We ran r2SCAN on the F-B pair (F_O–B_Be) in wurtzite BeO (net charge -2 e) (remark: such values missed their lab check, which had only other elements; functionals differ on Be's initial-state shifts) and found that its initial-state Be 1s binding-energy shift from the perfect crystal (one atom 3.5 Å from the defect's centre) is -1.07 eV and its initial-state Be 1s binding-energy shift from the perfect crystal (one atom 4.0 Å from the defect's centre) is -1.50 eV.